When W substituting for Cu at the Σ5 (310)[001] symmetric tilt grain boundary in θ-CuAl2 (one solute atom per 0.91 nm²) is calculated with RPBE (remark: not checked against measurements; the solute relaxes over 1 Å off that site), the E_seg,min (from a substitutional site in bulk CuAl2, negative if bound) is -0.19 eV.